First-principles data

Ga2 In3 N5 (R3m, no. 160)
functional: hybrid DFT (HSE06)
remark: doubtful: it includes the strain energy of another functional's geometry
energy of formation: -0.1 eV/atom

Pt12 Ta3 V1 (Fmm2, no. 42)
functional: PET-OMAD-S (machine-learned potential)
transverse speed of sound in a polycrystal: 2.257 km/s
elastic Debye temperature: 304.8 K

S4 Sb2 Sr3 Te2 (R-3m, no. 166), Te<sub>i</sub><sup>0</sup>, 33-atom supercell
functional: HSEsol
theoretical widest gap near the Fermi level: 1.068 eV
theoretical gap between filled and empty levels: 1.068 eV

Br1 Cl3 Cs1 Ge1 Rb1 (Amm2, no. 38)
functional: GAM
remark: doubtful: the cell and its end members may not have kept one structure
energy of mixing from Cs2GeCl3Br and Rb2GeCl3Br in the I4mm structure: 1.792 meV/atom

As2 Cu3 O8 (P-1, no. 2)
functional: DFT-PBEsol
remark: not the ground state; doubtful: the moment doesn't fit the electron count, so bands are partly filled on this k-mesh
density of states within about 0.4 eV of the Fermi level: 0.268 states/eV per atom
spin polarisation near the Fermi level: 12.24 %
largest spin moment on one atom: 0.538 μB

Sc4CSn2 (I4/mmm), (001) surface, 14.8 Å film
functional: r2SCAN+D3(BJ)-ATM
surface energy: 0.8 J/m2

Ni1 P2 Zr2(10-10) surface (P6<sub>3</sub>/mmc, no. 194), 13.0 Å slab
functional: r2SCAN+SOC
work function: 3.7 eV

Al3 As3 Ga4 P4 (R3m, no. 160), Pb<sub>Al</sub> (site 3 of 3), site fraction 1/9
functional: hybrid DFT (HSE06)
theoretical gap between filled and empty levels: 0.000 eV

Al3 Dy1, (111)-cut slab, ~7 Å thick, outermost Dy replaced by Li
functional: DFT (r2SCAN)
density of states within about 0.2 eV of the Fermi level: 0.792 states/eV per atom
largest spin moment on one atom: 4.738 μB

Ag1 In4 Rh5 (P4/mmm, no. 123)
functional: r2SCAN+D3(BJ)-ATM
volume: 16 Å³/atom

CaZn2Si2 (I4/mmm), (100) surface, 8.3 Å film
functional: hybrid DFT (HSE06)
theoretical band gap: 0.0 eV

RbPd2F5 (Imma)
functional: hybrid DFT (HSE06)
remark: doubtful: the run may have ended in a false, metastable or unconverged electronic or spin state
density of states within about 0.4 eV of the Fermi level: 0.245 states/eV per atom

Be1 Mg1 Se2 (Cm, no. 8)
functional: hybrid DFT (HSE06)
lattice constant a: 12.89 Å
lattice constant b: 3.867 Å
lattice constant c: 6.925 Å

La1 Sc5 Zn4, (101)-cut slab, thickness ≈ 10 Å, indices referred to the ordered cell, Hf substituted for the outermost Sc
functional: DFT (r2SCAN)
work function: 3.7 eV

Ga1 In4 Se2 Te3 (R3m, no. 160)
functional: DFT-PBEsol
shear modulus (Hill average): 18.43 GPa
Young's modulus (Hill average): 49.28 GPa
elastic constant C11: 76.43 GPa
elastic constant C12: 36.65 GPa
elastic constant C13: 40.30 GPa
elastic constant C33: 67.15 GPa

InGaAl2P4 (I-4), Cd substituting for Al (site 2 of 2), 1 in 10
functional: PBEsol+D3(BJ)
remark: doubtful: it includes the strain energy of another functional's geometry
substitution energy: 1.9 eV

Zr2PtSi2 (P4/mbm), Au substituting for Pt, 1 in 6
functional: DFT (r2SCAN)
lattice constant a: 6.432 Å
lattice constant c: 4.084 Å
mean distance from the doped site to its 4 nearest neighbours: 2.580 Å
change in volume per atom: 0.487 %

Hf1 S1 Se3 Ti1 (Pm, no. 6)
functional: rVV10
remark: without LO-TO splitting
top optical phonon: 298 cm-1

Co2 Ni3 Ru1 (P4/mmm, no. 123)
functional: DFT-PBEsol
density of states within about 0.4 eV of the Fermi level: 1.333 states/eV per atom
spin polarisation near the Fermi level: -46.13 %
largest spin moment on one atom: 1.721 μB
magnetocrystalline anisotropy (positive for an easy axis): 0.054 meV/atom
magnetocrystalline anisotropy per volume (positive for an easy axis): 0.787 MJ/m³
orbital moment of the most magnetic element: 0.092 μB

HfZrTiSnS8 (P2/m)
functional: rev-vdW-DF2
density of states within about 0.4 eV of the Fermi level: 0.126 states/eV per atom
energy of mixing from HfZrSn2S8 and HfZrTi2S8 in the P2/m structure: 7.202 meV/atom

As1 Au2 Rb1 S4 (I222, no. 23)
functional: GAM
lowest optical phonon at the zone centre (negative if imaginary): 30.48 cm⁻¹

Cu1 In1(10-10) surface (P6/mmm, no. 191), 10.7 Å slab
functional: PET-OMAD-S (machine-learned potential)
surface energy: 1.1 J/m2

Ga1 Mg2 (P31m, no. 157), Mg<sub>Ga</sub><sup>0</sup> (site 2 of 2), 54-atom supercell
functional: DFT (r2SCAN)
mean outward shift of the defect site's first shell of neighbours: 0.108 Å

Cr2Rh3 (I4/mmm), neutral O interstitial, 25-atom cell
functional: DFT-PBEsol
density of states within about 0.4 eV of the Fermi level: 0.957 states/eV per atom

N4 Nb1 Ta7 (P3m1, no. 156), O<sub>N</sub> (site 4 of 4), site fraction 1/16
functional: DFT (r2SCAN)
density of states within about 0.4 eV of the Fermi level: 0.427 states/eV per atom

Ga6Al2P7Sb (P1), neutral P vacancy (site 5 of 7), 32-atom cell
functional: rev-vdW-DF2
remark: doubtful
net spin moment of the cell: 0.444 μB
largest spin moment on one atom: 0.070 μB

Al6 Co1 Cu2 Ru1 (P3m1, no. 156), V<sub>Cu</sub><sup>0</sup> (next to 8 Al and 3 Ru), 40-atom supercell, referenced to the pure elements
functional: hybrid DFT (HSE06)
remark: doubtful: it includes the strain energy of another functional's geometry
defect formation energy: 1.5 eV

Al1 Ga3 Se1 Te5(010) surface (Cm, no. 8), 4.1 Å slab
functional: hybrid DFT (HSE06)
ionization energy: 6.0 eV

CuRu5Pt2Zn2 (C2)
functional: hybrid DFT (HSE06)
volume: 14 Å³/atom

Ga1 In7 P6 Sb2 (Cm, no. 8), V<sub>P</sub><sup>0</sup> (site 4 of 4), 32-atom supercell, referenced to the pure elements
functional: PET-MAD-S 1.6+D3(BJ) (machine-learned potential)
defect formation energy: 2.4 eV

C54 titanium digermanide(001) surface (Fddd, no. 70), 10.9 Å slab
functional: DFT-PBEsol
work function: 4.1 eV

MnFe7 (Cmmm), (100) surface, 5.6 Å film
functional: MACE-MPA-0 (machine-learned potential)
surface energy: 2.6 J/m2